DFT (PBEsol) run on Cu (space group Fm-3m), in uniaxial strain normal to (110), lateral lattice held (remark: past the first instability in r2SCAN) finished: true tensile stress (at 15% tensile strain) = 19.7 GPa, true tensile stress (at 18% tensile strain) = 20.9 GPa, true tensile stress (at 21% tensile strain) = 21.8 GPa, true tensile stress (at 24% tensile strain) = 22.4 GPa, true tensile stress (at 27% tensile strain) = 22.8 GPa, true tensile stress (at 30% tensile strain) = 23.1 GPa
r2SCAN meta-GGA run on Mo (space group Im-3m), tensile axis ∥ [110], all other σij = 0 finished: true tensile stress (at 15% tensile strain) = 33.0 GPa, true tensile stress (at 17.5% tensile strain) = 36.6 GPa, true tensile stress (at 20% tensile strain) = 39.3 GPa
DFT (PBEsol) run on W (space group Im-3m), uniaxial tension along [111] superimposed on a constant hydrostatic tensile stress of 2 GPa, other stress components relaxed, stress and strain relative to the hydrostatic state finished: true tensile stress (at 15% tensile strain) = 32.5 GPa, true tensile stress (at 17.5% tensile strain) = 35.8 GPa, true tensile stress (at 20% tensile strain) = 38.2 GPa, true tensile stress (at 22.5% tensile strain) = 39.9 GPa, true tensile stress (at 25% tensile strain) = 40.4 GPa, true tensile stress (at 27.5% tensile strain) = 39.2 GPa
RPBE run on Ir (space group Fm-3m), relaxed [100] tensile loading at a fixed hydrostatic pressure of 8 GPa, with the pressurized crystal as the stress and strain reference (remark: past the first instability in r2SCAN) finished: true tensile stress (at 27.5% tensile strain) = 51.1 GPa, true tensile stress (at 30% tensile strain) = 50.6 GPa, true tensile stress (at 32.5% tensile strain) = 49.6 GPa
DFT (PBEsol) run on TiAl (space group P4/mmm), L10 structure, in tension along [001], other stresses relaxed finished: true tensile stress (at 1% tensile strain) = 1.16 GPa, true tensile stress (at 2.5% tensile strain) = 2.92 GPa, true tensile stress (at 5% tensile strain) = 5.86 GPa, true tensile stress (at 7.5% tensile strain) = 8.68 GPa, true tensile stress (at 10% tensile strain) = 11.4 GPa, true tensile stress (at 12.5% tensile strain) = 14.4 GPa
RPBE run on BAs (space group F-43m), tensile axis ∥ [100], all other σij = 0 finished: true tensile stress (at 30% tensile strain) = 45.5 GPa, true tensile stress (at 32.5% tensile strain) = 45.5 GPa, true tensile stress (at 35% tensile strain) = 44.9 GPa, true tensile stress (at 37.5% tensile strain) = 43.8 GPa
r2SCAN meta-GGA run on BaTiO3 (space group P4mm), tetragonal perovskite structure, in tension along [110], other stresses relaxed (remark: in r2SCAN the structure is unstable, or nearly so, even before it's strained) finished: true tensile stress (at 30% tensile strain) = 47.0 GPa, true tensile stress (at 32.5% tensile strain) = 48.5 GPa, true tensile stress (at 35% tensile strain) = 49.6 GPa, true tensile stress (at 37.5% tensile strain) = 50.5 GPa, true tensile stress (at 40% tensile strain) = 51.2 GPa, true tensile stress (at 42.5% tensile strain) = 51.5 GPa
r2SCAN meta-GGA run on Ge (space group Fd-3m), uniaxial tension along [111] superimposed on a constant hydrostatic tensile stress of 2 GPa, other stress components relaxed, stress and strain relative to the hydrostatic state finished: true tensile stress (at 15% tensile strain) = 12.2 GPa, true tensile stress (at 16% tensile strain) = 12.2 GPa, true tensile stress (at 17.5% tensile strain) = 12.2 GPa, true tensile stress (at 20% tensile strain) = 10.9 GPa
RPBE run on Al (space group Fm-3m), in tension along [111], other stresses relaxed (remark: past the first instability in r2SCAN) finished: true tensile stress (at 17.5% tensile strain) = 9.04 GPa, true tensile stress (at 20% tensile strain) = 9.53 GPa, true tensile stress (at 22.5% tensile strain) = 9.87 GPa, true tensile stress (at 25% tensile strain) = 10.1 GPa, true tensile stress (at 27.5% tensile strain) = 10.2 GPa, true tensile stress (at 30% tensile strain) = 10.2 GPa
r2SCAN meta-GGA run on GaN (space group P63mc), wurtzite-type, stretched along [10-11] with transverse and shear stresses relaxed to zero finished: true tensile stress (at 1% tensile strain) = 2.58 GPa, true tensile stress (at 2.5% tensile strain) = 6.53 GPa, true tensile stress (at 5% tensile strain) = 13.1 GPa, true tensile stress (at 7.5% tensile strain) = 19.3 GPa, true tensile stress (at 10% tensile strain) = 25.1 GPa, true tensile stress (at 12.5% tensile strain) = 30.2 GPa
RPBE run on AlN (space group P63mc), ordered alloy with Fe on 1 of 8 Al sites, wurtzite structure, neutral Al7FeN8 cell of symmetry P3m1, in tension along [0001], other stresses relaxed finished: true tensile stress (at 15% tensile strain) = 34.1 GPa, true tensile stress (at 16.2% tensile strain) = 33.9 GPa, true tensile stress (at 17.5% tensile strain) = 32.2 GPa
DFT (PBEsol) run on LiTaO3 (space group R3c), LiNbO3-type, uniaxial strain perpendicular to (0001), lateral lattice parameters fixed (remark: past the first instability in r2SCAN) finished: true tensile stress (at 27% tensile strain) = 30.1 GPa, true tensile stress (at 30% tensile strain) = 29.3 GPa
DFT (PBEsol) run on GaAs (space group F-43m), ordered alloy with silicon at a site fraction x = 1/8 on the arsenic sublattice, charge-neutral Ga8As7Si cell with F-43m symmetry, under [111] uniaxial tensile stress, remaining stresses zero finished: true tensile stress (at 1% tensile strain) = 1.03 GPa, true tensile stress (at 2.5% tensile strain) = 2.60 GPa, true tensile stress (at 5% tensile strain) = 5.20 GPa, true tensile stress (at 7.5% tensile strain) = 7.66 GPa, true tensile stress (at 10% tensile strain) = 9.90 GPa, true tensile stress (at 12.5% tensile strain) = 11.7 GPa
RPBE run on CoSi2 (space group Fm-3m), fluorite-type structure, in uniaxial strain normal to (111), lateral lattice held (remark: past the first instability in r2SCAN) finished: true tensile stress (at 27% tensile strain) = 31.2 GPa, true tensile stress (at 28.5% tensile strain) = 31.4 GPa, true tensile stress (at 29.2% tensile strain) = 31.2 GPa, true tensile stress (at 30% tensile strain) = 23.1 GPa
RPBE run on CdTe (space group F-43m), tensile axis ∥ [100], all other σij = 0 finished: true tensile stress (at 1% tensile strain) = 0.23 GPa, true tensile stress (at 2.5% tensile strain) = 0.58 GPa, true tensile stress (at 5% tensile strain) = 1.23 GPa, true tensile stress (at 7.5% tensile strain) = 1.91 GPa, true tensile stress (at 10% tensile strain) = 2.63 GPa, true tensile stress (at 12.5% tensile strain) = 3.39 GPa
r2SCAN meta-GGA run on InP (space group F-43m), tensile axis ∥ [211], all other σij = 0 finished: true tensile stress (at 1% tensile strain) = 0.93 GPa, true tensile stress (at 2.5% tensile strain) = 2.31 GPa, true tensile stress (at 5% tensile strain) = 4.54 GPa, true tensile stress (at 7.5% tensile strain) = 6.69 GPa, true tensile stress (at 10% tensile strain) = 8.62 GPa, true tensile stress (at 12.5% tensile strain) = 10.3 GPa